Calculated properties

Task: estimate the harmonic transition-state theory on optB88-vdW//rev-vdW-DF2 result for the dissociation of adsorbed WO(C2H5)Cl3 into adsorbed WO(C2H4)Cl3 and H on W(110) (remark: the same calculation in rev-vdW-DF2 missed its lab check on barriers).
Answer: log10 of the backward rate constant in s⁻¹ (300 °C, per site at unit coverages) -0.2

Q: What does r2SCAN ΔSCF on r2SCAN+rVV10 geometries give for an O atom (bonded to C and Hf; one of 4 alike) of intact adsorbed Hf(OEt)4 on amorphous SiO2 with 4.1 Si-CH3 groups/nm² (at a coverage of 0.34/nm²) (remark: not checked against measurements; one small patch, and a learned potential made the glass)?
A: The core-level O 1s binding-energy shift (relative to O bonded to C and Hf in gaseous Hf(OEt)4, a mean over 4 such atoms) is -0.91 eV, the initial-state part of the O 1s shift (relative to O bonded to C and Hf in gaseous Hf(OEt)4, a mean over 4 such atoms) is -0.38 eV and the final-state (screening) part of the O 1s shift (relative to O bonded to C and Hf in gaseous Hf(OEt)4, a mean over 4 such atoms) is -0.53 eV.

Q: What does DFT-r2SCAN give for an O atom (bonded to 4 In; 2.26 Å from the defect) at interstitial H (charge -1; as a hydroxyl; nearest metals In at 2.6 Å, In at 2.7 Å, In at 2.7 Å, In at 2.9 Å and In at 2.9 Å) in amorphous In2O3 (remark: such values missed their lab check; a learned potential made the glass; metals trap two of the electrons, and in HSE06 such forms are almost never as stable as charge +1; includes a lasting rearrangement of the glass; the sign means little, as η is near 1)?
A: The quadrupole coupling C_Q of ¹⁷O is -1.82 MHz and the field-gradient asymmetry η is 0.90.

Q: What does HSE06 (relaxed in HSE06) give for the interstitial O2 molecule in InGaZnO4 (amorphous, low density, 4.75 g/cm³) (located by a void, where at net charge 0 it sits as triplet molecular O2, one end forming a 2.42 Å Zn–O bond and the other O free of metal bonds) (remark: a learned potential made the glass; not checked against measurements, and a related check on crystals missed; one site in one model)?
A: The transition level below conduction band (-1/-2) is 0.34 eV.

Task: estimate the r2SCAN+rVV10 result for an isolated Pt adatom on Au(111) under 1.5% biaxial compressive strain (remark: this method missed its lab check on metal adatoms).
Answer: adsorption energy from the free atom (negative if bound) -4.083 eV

Task: estimate the DFT-r2SCAN result for Mn dissolved in zirconium carbide (Fm-3m) (chemical-potential range limited by precipitation of the pure elements or by vacancies forming spontaneously, without other compounds as competing phases) (remark: not checked against measurements).
Answer: equilibrium activation energy of diffusion as an interstitial, from its most stable site (Zr-rich) 4.22 eV and equilibrium activation energy of diffusion as an interstitial, from its most stable site (C-rich) 5.36 eV

Task: estimate the harmonic transition-state theory on optB88-vdW//rev-vdW-DF2 result for the reaction SiH3Cl* → SiH2Cl* + H* on Si-terminated PtSi(011) (axes b < a < c) precovered with 4.4 PF3 per nm² (simulation cell of 1.58 nm² in the surface plane) (remark: the same calculation in rev-vdW-DF2 missed its lab check on clean surfaces' barriers; the layer rearranges into a lower form than its reference; the layer has a lower arrangement that the search missed; counts from the reactant's rearranged layer; the search may have missed a lower arrangement of the layer).
Answer: log10 of the forward rate constant in s⁻¹ (200 °C) 9.8, log10 of the forward rate constant in s⁻¹ (300 °C) 10.0 and log10 of the forward rate constant in s⁻¹ (400 °C) 10.2

Q: What does RPBE on rescaled r2SCAN geometries give for cleavage through a sheet of Ru on Mo sites in the (100) plane of Mo (Im-3m) (2.52 Ru per nm² or 1 per 4 primitive cells of the plane, neutral cell, cut between atomic planes 1.58 Å apart) (remark: the same calculation in r2SCAN missed its lab check; may be of another magnetic state)?
A: The change in the relaxed work of separation per Ru atom (its segregation energy from the crystal to the new surface, negative if it embrittles) is -1.19 eV and the relative change in the relaxed work of separation (from the pure crystal's) is -8.0 %.

Q: What does PBEsol + non-self-consistent spin-orbit coupling on rescaled r2SCAN geometries give for a suspended (11-20)-oriented film, 0.65 nm in thickness, of molybdenum phosphide (P-6m2) (4 atomic planes, ordered array of 5.6 O adatoms per nm² on the upper surface, at 300 K, current flow in the [0001] direction) (remark: not checked against measurements; a lower magnetic state may have been missed; functionals differ widely on its moments)?
A: The ballistic conductance per width (Fermi level shifted by -0.2 eV) is 4.69 G₀/nm, the ballistic conductance per width (Fermi level shifted by -0.1 eV) is 4.39 G₀/nm, the ballistic conductance per width (Fermi level shifted by +0.1 eV) is 4.15 G₀/nm and the ballistic conductance per width (Fermi level shifted by +0.2 eV) is 4.76 G₀/nm.

Task: estimate the DFT-r2SCAN result for the tetragonal (P42/nmc) phase of HfO2 doped with Be on 3.12% of cation sites, with 1.56% of the O sites vacant for charge compensation (lattice-matched to the polar phase's (111) plane under +2% biaxial strain, own minimum-energy orientation, cation disorder from a single Hf31BeO63 SQS) (remark: the same calculation in r2SCAN+rVV10 missed its lab check; the tetragonal cell is distorted, and is tetragonal only on average).
Answer: energy relative to the polar Pca21 film 11.6 meV per formula unit

Task: estimate the DFT-r2SCAN result for an H atom (neighbours Ga at 1.61 Å (which has 3 O), In at 2.07 Å (5 O); nearest O at 2.57 and 2.65 Å) at an O vacancy holding one H (charge 0; as H on metal; the missing O was bonded to 1 In and 2 Ga; nearest metals Ga at 1.8 Å, In at 2.1 Å, Ga at 2.8 Å, In at 3.5 Å and Ga at 3.7 Å) in amorphous indium-gallium oxide (1:1 In:Ga) (remark: not checked against measurements; a learned potential made the glass; it may ionize in a larger cell; this form is never the stable one in HSE06).
Answer: isotropic ¹H hyperfine coupling 22.8 MHz, principal ¹H hyperfine value (smallest in size) 19.2 MHz, principal ¹H hyperfine value (middle in size) 20.5 MHz and principal ¹H hyperfine value (largest in size) 28.6 MHz

Q: What does optB86b-vdW on r2SCAN geometries give for W diffusion by exchange with a vacancy in titanium trialuminide (I4/mmm) (begun from W on an Al site and an Al vacancy, lowest pair configuration with W relocated to an Ti site) (remark: not checked against measurements; a lower, disordered structure isn't counted; the host rearranges differently round the pair and the lone vacancy)?
A: The solute-vacancy binding energy (positive if they attract) is 0.59 eV.

Q: What does r2SCAN + defect scattering theory give for O at a vacancy of Nb near Nb on Al's site in triniobium aluminide (Pm-3n) (remark: not checked against measurements; the lattice has imaginary phonons in one or more functionals; may not be converged with the cell's size; may depend on the cell's size)?
A: The residual resistivity in the dilute limit is 58.5 μΩ cm per at.%.

Task: estimate the PBEsol on HSE06 geometries result for Mg on Ti's site next to a vacancy of O in rutile TiO2 (P42/mnm) (charge -1, spin 1/2, about C1 symmetry, nucleus: Ti with 6 O at 1.88 to 2.02 Å, 2.93 Å from the atom with the most spin) (remark: hardly checked against measurements for such a metal; the orbital term is left out, and may be large).
Answer: axial ⁴⁷Ti hyperfine coupling b (A∥ = a + 2b) -1.34 MHz

Task: estimate the r2SCAN+rVV10 result for a near-interface Ge dangling bond with two Si and one Ge back-bonds at SiO2 on strain-relaxed Si0.75Ge0.25(001) (1.4 Å into the Si0.75Ge0.25 from interface 1, total charge 0, reaction: Ge• + H2O → Ge-OH + H) (remark: one path at one site in one model; the released atom ends up bonded, not free; more than one step, with one saddle converged; the products have a lower arrangement; not checked against measurements).
Answer: reverse barrier 0.84 eV

Task: estimate the PBEsol + harmonic transition-state theory on rescaled r2SCAN geometries and vibrations result for P interstitial migration in Ti2AlC (P63/mmc) (transport along [001], the axis of lowest mobility) (remark: not checked against measurements; most of the impurity would be trapped at vacancies, so a measured diffusivity would be lower).
Answer: log10 of the diffusivity in m²/s (100 °C) -77.5, log10 of the diffusivity in m²/s (400 °C) -45.6, log10 of the diffusivity in m²/s (800 °C) -30.8, activation energy of diffusion (Arrhenius slope at 400 °C) 5.31 eV and log10 of the diffusion prefactor D0 in m²/s (400 °C) -5.8

Task: estimate the HSE06 ΔSCF on r2SCAN+rVV10 geometries result for a C atom (bonded to 3 H and In; one of 2 alike) of intact adsorbed InMe3 on fluorinated (-111) facet of m-HfO2 (θ_F = 18.3 nm⁻²) (at a coverage of 0.76/nm²) (remark: not checked against measurements; the surface is metastable, as it has a lower form; partly dissociated, with a bond stretched by over 18%; at best metastable, as a reacted form is lower; a bond of the surface opens).
Answer: core-level C 1s binding-energy shift (relative to C bonded to 3 H and In in gaseous InMe3) 1.17 eV

Q: What does r2SCAN on HSE06 geometries give for Bi on the Ga site in beta-gallium oxide (C2/m) (charge +1, spin 1/2, on the Ga site with 6 O at a mean 2.00 Å, about Cs symmetry, nucleus: Bi with 6 O at 2.14 to 2.25 Å, part of the defect and with the most spin) (remark: the isotropic part lacks core polarization)?
A: The isotropic ²⁰⁹Bi hyperfine coupling a is 28730 MHz and the axial ²⁰⁹Bi hyperfine coupling b (A∥ = a + 2b) is -7.04 MHz.

Task: estimate the DFT-r2SCAN result for an O vacancy with 2 N in place of 2 O beside it near the interface of monoclinic HfO2(001) on amorphous SiO2 (0.7 Å from interface 1, on the monoclinic HfO2 side) (remark: one site in one model; a metastable level in HSE06; involves a charge at which two N have bonded as N2 or its anion; the defect moves or rebonds away from this site; a nearby site is lower; a lower state of another sort isn't counted; the same calculation in HSE06 missed its lab check).
Answer: transition level above valence band of monoclinic HfO2 (+4/+3) 0.63 eV

Task: estimate the ωB97X-D3(BJ) result for the post-reaction complex for the gas-phase ligand metathesis Al(C2H5)F2 + Zn(C2H5)2 → Al(C2H5)2F + Zn(C2H5)F (spin multiplicity 1).
Answer: Zn-F distance (bond that the reaction forms) 1.98 Å and Zn-F Mayer bond order (bond that the reaction forms) 0.37

Q: What does DFT-HSE06 give for a complex of O on the N site and interstitial H in aluminum nitride (spin state with total moment 0 μB for defect charge +2 and 1 μB for defect charge +1, metastable form of the defect at charge +2) (remark: one charge is never the lowest (negative U); the pair isn't bound at some charges; the carrier changes its orbital on the way; one vibration describes it poorly; from an extrapolated curve; such barriers missed their lab check, and real ones can be far lower)?
A: The classical capture barrier from the configuration-coordinate curves (electron capture at charge +2) is 0.05 eV, the Marcus capture barrier (electron capture at charge +2) is 0.07 eV and the Marcus capture barrier (hole capture at charge +1) is 0.00 eV.

Q: What does rev-vdW-DF2 give for RuH2(PF3)4 adsorbed on Ru(0001) precovered with 10.1 H per nm² (1.59 nm² cell) (remark: this method missed its lab check on clean surfaces; an adsorbed state may be short-lived; it may split as it lands; the search may have missed a lower arrangement of the layer; it binds differently on the clean surface)?
A: The change in adsorption energy from the clean surface (positive if weaker) is 0.10 eV.

Task: estimate the HSE06-D3(BJ)//r2SCAN+rVV10 result for the ligand transfer F* + HBr → Br* + HF, which hands Br to a top Al atom (originally bonded to 6 F) on α-AlF3(01-12) at its sixfold-coordinated site (lateral cell area of 1.92 nm²) (remark: not checked against measurements).
Answer: adsorption energy before reaction (negative if bound) -0.92 eV, reaction energy (from the separated reactants to the separated products) 0.24 eV, reaction energy (from the separated reactants to the adsorbed products, before desorption) -1.14 eV and desorption energy of the gaseous product 1.37 eV

Task: estimate the HISS result for near-interfacial O_i defect in an a-ZrO2/a-Al2O3 stack (depth of 5.1 Å in amorphous Al2O3 from interface 2, 2 O neighbor(s) in charge state +2, 3 Al neighbor(s) in charge state -2) (remark: one site in one model; a metastable level in HSE06; the defect moves or rebonds away from this site; the same calculation in HSE06 missed its lab check).
Answer: transition level above valence band of amorphous ZrO2 (0/-1) 2.77 eV

Task: estimate the LAK ΔSCF on r2SCAN geometries result for an In atom (with a share of the trapped electrons; neighbours O at 2.13, 2.25, 2.26 and 2.40 Å; nearest metal In at 2.89 Å; 1.94 Å from the defect) at an O vacancy with one H 3.7 Å away (charge -1; as H on metal; the missing O was bonded to 3 In; the metals nearest to the vacant site are In at 1.9 Å, In at 2.0 Å, In at 2.4 Å, In at 2.7 Å and Zn at 4.0 Å) in amorphous indium-zinc oxide (5:1 In:Zn) (remark: not checked against measurements; a learned potential made the glass; the structure isn't a minimum in HSE06; it may ionize in a larger cell; metals trap two of the electrons, and in HSE06 such forms are almost never as stable as charge +1; without the cell's charged background, about 0.2 eV higher per unit of positive charge).
Answer: core-level In 3d binding-energy shift (relative to its element's mean in the defect-free film) -0.41 eV

Q: What does DFT-r2SCAN give for the 9 O atoms (those within 4 Å of the defect) at an O vacancy (charge 0; the missing O was bonded to 2 Ga and 1 Zn; nearest metals Zn at 1.6 Å, Ga at 1.7 Å, Ga at 2.4 Å, Ga at 3.1 Å and Ga at 3.2 Å) in amorphous gallium-zinc oxide (2:1 Ga:Zn) (remark: not checked against measurements; a learned potential made the glass)?
A: The mean initial-state O 1s binding-energy shift (relative to the same atoms without the defect) is 0.01 eV.

Q: What does r2SCAN+rVV10 give for GaN(0001), with OH on three in four of the top Ga atoms and H2O on the rest, after adsorbing 5.7 HCl per nm² (1.05 nm² cell) (remark: a rebuilt layer, which a real surface needn't reach; the polar slab has an unscreened field; the starting surface has a lower form)?
A: The shift of the vacuum level from the unmodified surface (against the potential deep in the slab) is 1.40 eV.

Q: What does DFT-r2SCAN give for an O atom (bonded to 1 In, 1 Ga and 1 Zn; 3.79 Å from the defect) at an O vacancy holding two H (charge +2; as one H on metal and a hydroxyl; the missing O was bonded to 2 Ga and 1 Zn; nearest metals Ga at 1.8 Å, Ga at 1.9 Å, Zn at 2.6 Å, Zn at 3.2 Å and Ga at 3.4 Å) in non-crystalline In–Ga–Zn oxide with [In]:[Ga]:[Zn] = 1:3:6 (remark: such values missed their lab check; a learned potential made the glass)?
A: The quadrupole coupling C_Q of ¹⁷O is 3.62 MHz and the field-gradient asymmetry η is 0.54.

Task: estimate the harmonic transition-state theory on r2SCAN+rVV10//rev-vdW-DF2 result for the splitting of adsorbed MoF6 into adsorbed MoF5 and one F adatom on the Si-terminated (112) face of tetragonal MoSi2 precovered with fluorine at an areal density of 14.5 atoms/nm² (simulation cell of 1.24 nm² in the surface plane) (remark: the same calculation in rev-vdW-DF2 missed its lab check on clean surfaces' barriers; the surface itself rearranges; the layer rearranges into a lower form than its reference; it may split as it lands; the layer has a lower arrangement that the search missed; counts from the reactant's rearranged layer; the top may be too high, as its layer is in a higher form than the reactant's; may include a further rebuilding of the surface; no saddle was found on the path).
Answer: log10 of the forward rate constant in s⁻¹ (200 °C) 13.0, log10 of the forward rate constant in s⁻¹ (300 °C) 13.1 and log10 of the forward rate constant in s⁻¹ (400 °C) 13.1

Task: estimate the r2SCAN on HSE06 geometries result for Hg on the Mg site in magnesium oxide (charge -1, spin 1/2, about Oh symmetry, nucleus: O with 5 Mg at 1.93 to 2.12 Å and 1 Hg at 2.36 Å, 2.36 Å from the atom with the most spin, mean of 6 alike) (remark: in a test radical the isotropic part was over 25% off the all-electron value).
Answer: isotropic ¹⁷O hyperfine coupling a -107 MHz and axial ¹⁷O hyperfine coupling b (A∥ = a + 2b) -12.2 MHz

Task: estimate the DD-r2SCAN result for a complex of Sn on the Ga site and a vacant As site in gallium arsenide (spin state with total moment 1 μB for defect charge +1 and 0 μB for defect charge 0, metastable form of the defect at charge +1) (remark: one charge is never the lowest (negative U); such values missed their lab check).
Answer: vertical emission energy if radiative (electron capture at charge +1) 0.22 eV, vertical photoionization energy (electron release from charge 0) 1.28 eV, vertical emission energy if radiative (hole capture at charge 0) 0.07 eV and vertical photoionization energy (hole release from charge +1) 1.13 eV

Task: estimate the r2SCAN with a full core hole result for an O atom (neighbours Zn at 1.96 Å (which has 4 O), Zn at 2.01 Å (4 O), Zn at 2.04 Å (4 O), In at 2.17 Å (3 O); 2.91 Å from the defect) at an O vacancy (charge 0; the missing O was bonded to 2 In and 2 Zn; nearest metals In at 1.7 Å, Zn at 1.9 Å, Zn at 2.1 Å, In at 2.9 Å and Zn at 3.2 Å) in amorphous indium-zinc oxide (1:5 In:Zn) (spectrum broadened by 1 eV, photon energies calibrated using the experimental ZnO peak) (remark: such values missed their lab check; a learned potential made the glass; it may ionize in a larger cell).
Answer: onset of the O K-edge absorption (where the cross-section reaches 0.25 Mb) 531.53 eV, centroid of the O K-edge absorption (over 528 to 548 eV) 538.52 eV, peak energy of the O K-edge absorption (1st of 3 peaks) 534.7 eV, peak energy of the O K-edge absorption (2nd of 3 peaks) 537.1 eV and peak energy of the O K-edge absorption (3rd of 3 peaks) 546.7 eV